DFT results

ωB97M-V without VV10//ωB97X-D3(BJ) run on gaseous Ta(NtBu)Br3, name: tribromo(tert-butylimido)tantalum finished: dipole moment = 2.18 D